Computed values

crystal & space group & system & method & remark & result \\
\hline
HgC4N2H4Br2 & C2/m & neutral C-on-N antisite, cell size N_atoms = 26 & r2SCAN+rVV10 & - & net spin magnetization integrated over the cell 1 μ_B; largest local spin magnetic moment μ_spin 0.300 μ_B \\
bridgmanite (MgSiO3) & Pnma & As substituting for O (4-fold site), 1 in 24 & r2SCAN+SOC & - & net spin magnetization integrated over the cell 0.999 μ_B; largest local spin magnetic moment μ_spin 0.388 μ_B; largest single-atom μ_orb (magnitude) 0.016 μ_B \\
Al4CuInO8 & F-43m & neutral Cu-on-In antisite, cell size N_atoms = 56 & WC & - & net spin magnetization integrated over the cell 2 μ_B; largest local spin magnetic moment μ_spin 0.369 μ_B \\
GaAl5N4P2 & P3m1 & neutral Al vacancy (site 1 of 5), 36-atom cell & r2SCAN+D3(BJ)-ATM & doubtful: the moment doesn't fit the electron count, so bands are partly filled on this k-mesh & net spin magnetization integrated over the cell 1.24 μ_B; largest local spin magnetic moment μ_spin 0.267 μ_B \\
perovskite O3TiY & Pnma & W substitutional on Ti, 1 of 8 replaced & optPBE-vdW & doubtful: the moment doesn't fit the electron count, so bands are partly filled on this k-mesh & net spin magnetization integrated over the cell 8.96 μ_B; largest local spin magnetic moment μ_spin 1.505 μ_B \\
delafossite CuLaO2 & R-3m & Nb substitutional on Cu, 1 of 8 replaced & GGA-PBEsol & - & net spin magnetization integrated over the cell 2 μ_B; largest local spin magnetic moment μ_spin 1.242 μ_B \\
ZrSiO4 & I41/amd & W substituting for Zr, 1 in 8 & PBEsol+SOC & doubtful: the moment doesn't fit the electron count, so bands are partly filled on this k-mesh & net spin magnetization integrated over the cell 1.836 μ_B; largest local spin magnetic moment μ_spin 1.334 μ_B; largest single-atom μ_orb (magnitude) 0.811 μ_B \\
CrO3Sc & Pnma & neutral Sc vacancy, cell size N_atoms = 40 & r²SCAN & not the ground state & net spin magnetization integrated over the cell 21 μ_B; largest local spin magnetic moment μ_spin 2.312 μ_B \\
Se4SnV & - & S substitutional on Se (next to 2 Sn and 1 V) in a sheet, 4.17% S doping & mBEEF & - & net spin magnetization integrated over the cell 6.225 μ_B \\
GeHf2O8Ti & P2/m & neutral O vacancy (next to 1 Hf and 2 Ti), cell size N_atoms = 24 & MS0 & - & net spin magnetization integrated over the cell 2 μ_B; largest local spin magnetic moment μ_spin 0.607 μ_B \\
In6O12Re & R-3 & neutral O vacancy (4-fold site), cell size N_atoms = 38 & DFT-LDA & - & net spin magnetization integrated over the cell 1.973 μ_B; largest local spin magnetic moment μ_spin 0.584 μ_B \\
CuBC4N4 & P-43m & F substituting for C, 1 in 16 & DFT-LDA & - & net spin magnetization integrated over the cell 1 μ_B; largest local spin magnetic moment μ_spin 1.107 μ_B \\